## SiMe3Cl adsorbed on hydroxylated monoclinic ZrO2(-111), with 2.3 terminal OH, 2.3 bridging OH and 2.3 H2O per nm², coverage 0.75 per nm², reacted: split into SiC3H9 (on O) and Cl (on Zr), 1 Si-Cl bond opened
ωB97M-V//r²SCAN+rVV10 results
remark: not checked against measurements; other products may be lower
adsorption energy of the reacted state relative to the gas-phase molecule (negative if exothermic): -1.62 eV

## ClF3 adsorbed on GaN(0001), with OH on three in four of the top Ga atoms and H2O on the rest, coverage 0.95 per nm², reacted: split into OFCl (with O from the surface, unbound) and 2 × F (on Ga), 2 Cl-F bonds opened
HSE06-D3//r²SCAN+rVV10 results
remark: not checked against measurements; the slab has an unscreened polarization field; the surface is metastable, as it has a lower form; other products may be lower
adsorption energy of the reacted state relative to the gas-phase molecule (negative if exothermic): -2.42 eV